Simulation summary

TASK predicts that neutral vanadium on the Ga site in Ga2V6C (I4/mmm, No. 139) (36-atom cell) (remark: doubtful: the average over energy may be far from the value at the Fermi level itself, and can even change the other way) has a density of states N(E) averaged over approximately E_F ± 0.4 eV of 0.704 states/eV per atom.

SCAN gives PtPdMg4H8 (Cmmm, No. 65) a density of states N(E) averaged over approximately E_F ± 0.4 eV of 0.089 states/eV per atom.

DFT (PBEsol) gives LaRuAsO (P4/nmm) a density of states N(E) averaged over approximately E_F ± 0.4 eV of 0.308 states/eV per atom.

DFT (PBEsol) predicts that a neutral Y vacancy in YZr2Ni9 (P4/mmm) (48-atom cell) (remark: doubtful) has a density of states N(E) averaged over approximately E_F ± 0.4 eV of 0.840 states/eV per atom.

HSE06 hybrid DFT predicts that a neutral missing Sr atom (14-fold site) in Ga8Sr3 (P-1, No. 2) (44-atom cell) has a density of states N(E) averaged over approximately E_F ± 0.4 eV of 0.328 states/eV per atom.

MS-B86bl gives Cu3SmBa2O6 (P4/mmm, No. 123) a density of states N(E) averaged over approximately E_F ± 0.4 eV of 0.576 states/eV per atom, a spin polarisation near the Fermi level of 44.83 % and a maximum local spin moment of 4.980 Bohr magnetons.

rev-vdW-DF2 predicts that a neutral Na interstitial in NaRuBi2O6 (R3) (30-atom cell) has a density of states N(E) averaged over approximately E_F ± 0.4 eV of 0.490 states/eV per atom.

r2SCAN meta-GGA predicts that neutral interstitial H in GaZn5Mn2 (Pbam, No. 55) (32-atom cell) has a density of states N(E) averaged over approximately E_F ± 0.4 eV of 0.354 states/eV per atom, a spin polarisation near the Fermi level of -30.85 %, a net μ_spin per cell of 24.73 Bohr magnetons and a maximum local spin moment of 3.527 Bohr magnetons.

r2SCAN meta-GGA predicts that a neutral native Zn interstitial in GaZn3Sr (I4mm, No. 107) (25-atom cell) has a density of states N(E) averaged over approximately E_F ± 0.4 eV of 0.361 states/eV per atom.

HSE06 hybrid DFT gives Hf2Ti2Al3 (Cmmm) a density of states N(E) averaged over approximately E_F ± 0.4 eV of 0.405 states/eV per atom.

HSE06 hybrid DFT predicts that Cu-site Pd in Ga2CuV (P4/mmm, No. 123) (1 in 8) has a density of states N(E) averaged over approximately E_F ± 0.4 eV of 0.268 states/eV per atom.

DFT (PBEsol) predicts that a neutral C vacancy in Y4C2Te (P21/m) (28-atom cell) has a density of states N(E) averaged over approximately E_F ± 0.4 eV of 0.612 states/eV per atom.